{"compound": "WTiZnO6", "space_group": "Cm, monoclinic", "system": "+1% uniaxial strain along [100]", "method": "LDA", "ΔE vs. the undeformed cell [meV/atom]": 0.554, "uniaxial normal stress (compression negative) [GPa]": 1.572}
{"compound": "Al5W2Ta3", "space_group": "P4/mmm, tetragonal", "system": "on the lattice of Ta3W2Ru5", "method": "revTPSS", "electronic density of states near the Fermi level (within about 0.2 eV) [states/eV per atom]": 0.811}